{"formula": "Mo1 Nb4 Ta1 W8", "sg": "#38", "xc": "SCAN", "remark": "doubtful: it includes the strain energy of another functional's geometry", "enthalpy of mixing ΔH_mix from the Fmm2 end members Nb2W4Mo and Nb2W4Ta [meV/atom]": -18.90}